Calculated properties

We ran r2SCAN+U on Mn(PO4)F (space group P-1, #2) (at T = 600 K) and found that its cubic anharmonicity of the forces at classical thermal amplitudes as a percentage of the harmonic term is 20, its Γ_4ph as a percentage of Γ_total for heat-carrying phonons is 15 and its off-diagonal contribution to lattice thermal conductivity in percent is 10.

When W3MoSe6S2 (space group P3m1, #156) (at T = 600 K) is calculated with r2SCAN+rVV10, the cubic anharmonicity of the forces at classical thermal amplitudes as a percentage of the harmonic term is 17, the Γ_4ph as a percentage of Γ_total for heat-carrying phonons is 6 and the off-diagonal contribution to lattice thermal conductivity in percent is 0.00.

We ran r2SCAN+U on iron chromite (space group I4_1/amd, #141) (at T = 600 K) and found that its cubic anharmonicity of the forces at classical thermal amplitudes as a percentage of the harmonic term is 21, its Γ_4ph as a percentage of Γ_total for heat-carrying phonons is 16 and its off-diagonal contribution to lattice thermal conductivity in percent is 8.

We ran r2SCAN on LaGeSbO6 (space group P312, #149) (at T = 600 K) and found that its cubic anharmonicity of the forces at classical thermal amplitudes as a percentage of the harmonic term is 19, its Γ_4ph as a percentage of Γ_total for heat-carrying phonons is 9 and its off-diagonal contribution to lattice thermal conductivity in percent is 9.

When CdBeO2 (space group Pna2_1, #33) (at T = 300 K) is calculated with r2SCAN, the cubic anharmonicity of the forces at classical thermal amplitudes as a percentage of the harmonic term is 16, the Γ_4ph as a percentage of Γ_total for heat-carrying phonons is 7 and the off-diagonal contribution to lattice thermal conductivity in percent is 6.

When BaCu(TeO3)2 (space group C2/c, #15) (at T = 600 K) is calculated with r2SCAN, the cubic anharmonicity of the forces at classical thermal amplitudes as a percentage of the harmonic term is 26, the Γ_4ph as a percentage of Γ_total for heat-carrying phonons is 24 and the off-diagonal contribution to lattice thermal conductivity in percent is 33.

When copper aluminate (space group Cm, #8) (at T = 300 K) is calculated with r2SCAN, the cubic anharmonicity of the forces at classical thermal amplitudes as a percentage of the harmonic term is 14 and the Γ_4ph as a percentage of Γ_total for heat-carrying phonons is 7.

We ran r2SCAN on N-melilite (Y2Si3O3N4) (at T = 600 K) and found that its cubic anharmonicity of the forces at classical thermal amplitudes as a percentage of the harmonic term is 17, its Γ_4ph as a percentage of Γ_total for heat-carrying phonons is 17 and its off-diagonal contribution to lattice thermal conductivity in percent is 37.

When CaGd2O4 (space group Pnma) (at 300 K) is calculated with r2SCAN, the cubic anharmonicity of the forces at classical thermal amplitudes as a percentage of the harmonic term is 14, the Γ_4ph as a percentage of Γ_total for heat-carrying phonons is 11 and the off-diagonal contribution to lattice thermal conductivity in percent is 21.

When gold(I) fluoride (space group P2_1/m, #11) (at T = 300 K) is calculated with r2SCAN+rVV10, the cubic anharmonicity of the forces at classical thermal amplitudes as a percentage of the harmonic term is 19, the Γ_4ph as a percentage of Γ_total for heat-carrying phonons is 17 and the off-diagonal contribution to lattice thermal conductivity in percent is 1.

When actinium bromide (space group P6_3/m, #176) (at T = 300 K) is calculated with r2SCAN+rVV10, the cubic anharmonicity of the forces at classical thermal amplitudes as a percentage of the harmonic term is 19, the Γ_4ph as a percentage of Γ_total for heat-carrying phonons is 6 and the off-diagonal contribution to lattice thermal conductivity in percent is 7.

When W2SeS3 (space group P-6m2) (at 300 K) is calculated with r2SCAN+rVV10, the cubic anharmonicity of the forces at classical thermal amplitudes as a percentage of the harmonic term is 12, the Γ_4ph as a percentage of Γ_total for heat-carrying phonons is 4 and the off-diagonal contribution to lattice thermal conductivity in percent is 0.00.

We ran r2SCAN+U on nickel tantalate (space group P321, #150) (at T = 600 K) and found that its cubic anharmonicity of the forces at classical thermal amplitudes as a percentage of the harmonic term is 21, its Γ_4ph as a percentage of Γ_total for heat-carrying phonons is 9 and its off-diagonal contribution to lattice thermal conductivity in percent is 22.

When YAlS3 (space group Pnma) (at 600 K) is calculated with r2SCAN, the cubic anharmonicity of the forces at classical thermal amplitudes as a percentage of the harmonic term is 23, the Γ_4ph as a percentage of Γ_total for heat-carrying phonons is 17 and the off-diagonal contribution to lattice thermal conductivity in percent is 42.

When CaY4S7 (space group Cm) (at 300 K) is calculated with r2SCAN, the cubic anharmonicity of the forces at classical thermal amplitudes as a percentage of the harmonic term is 18, the Γ_4ph as a percentage of Γ_total for heat-carrying phonons is 13 and the off-diagonal contribution to lattice thermal conductivity in percent is 21.

When HgZnSe2 (space group Pna21) (at 300 K) is calculated with r2SCAN+rVV10, the cubic anharmonicity of the forces at classical thermal amplitudes as a percentage of the harmonic term is 25, the Γ_4ph as a percentage of Γ_total for heat-carrying phonons is 28 and the off-diagonal contribution to lattice thermal conductivity in percent is 15.

We ran r2SCAN on LaBiO4 (space group P2_1/c, #14) (at T = 600 K) and found that its cubic anharmonicity of the forces at classical thermal amplitudes as a percentage of the harmonic term is 22, its Γ_4ph as a percentage of Γ_total for heat-carrying phonons is 11 and its off-diagonal contribution to lattice thermal conductivity in percent is 24.

When Nb2PdSe2S4 (space group C2/m, #12) (at T = 600 K) is calculated with r2SCAN+rVV10, the cubic anharmonicity of the forces at classical thermal amplitudes as a percentage of the harmonic term is 22, the Γ_4ph as a percentage of Γ_total for heat-carrying phonons is 10 and the off-diagonal contribution to lattice thermal conductivity in percent is 2.

We ran r2SCAN on Zn2PdO4 (space group P4_122, #91) (at T = 300 K) and found that its cubic anharmonicity of the forces at classical thermal amplitudes as a percentage of the harmonic term is 15, its Γ_4ph as a percentage of Γ_total for heat-carrying phonons is 6 and its off-diagonal contribution to lattice thermal conductivity in percent is 2.

When BaZr2O5 (space group C2/m) (at 300 K) is calculated with r2SCAN, the cubic anharmonicity of the forces at classical thermal amplitudes as a percentage of the harmonic term is 15, the Γ_4ph as a percentage of Γ_total for heat-carrying phonons is 14 and the off-diagonal contribution to lattice thermal conductivity in percent is 34.

When MgBeTe2 (space group Pmn2_1, #31) (at T = 600 K) is calculated with r2SCAN+rVV10, the cubic anharmonicity of the forces at classical thermal amplitudes as a percentage of the harmonic term is 27, the Γ_4ph as a percentage of Γ_total for heat-carrying phonons is 23 and the off-diagonal contribution to lattice thermal conductivity in percent is 2.

When CuGa5Se8 (space group P-42m, #111) (at T = 600 K) is calculated with r2SCAN, the cubic anharmonicity of the forces at classical thermal amplitudes as a percentage of the harmonic term is 26, the Γ_4ph as a percentage of Γ_total for heat-carrying phonons is 17 and the off-diagonal contribution to lattice thermal conductivity in percent is 6.

We ran r2SCAN on AgMnCr4S8 (space group F-43m, #216) (at T = 300 K) and found that its cubic anharmonicity of the forces at classical thermal amplitudes as a percentage of the harmonic term is 18, its Γ_4ph as a percentage of Γ_total for heat-carrying phonons is 6 and its off-diagonal contribution to lattice thermal conductivity in percent is 2.

We ran r2SCAN on YSc2N3 (space group P-3m1) (at 300 K) and found that its cubic anharmonicity of the forces at classical thermal amplitudes as a percentage of the harmonic term is 11, its Γ_4ph as a percentage of Γ_total for heat-carrying phonons is 5 and its off-diagonal contribution to lattice thermal conductivity in percent is 3.